r2SCAN+rVV10 gives PtO(SeO4) [P2_1/c] a crystal density of 6.68 g cm⁻³, an E_compound − E_competing phases of 94 meV atom⁻¹ and a cohesive energy of 3.84 eV/atom.